DFT results

crystal  symmetry  method  energy relative to bcc [meV/atom]
cubic V  Pm-3n  MEAM (force field)  -9.44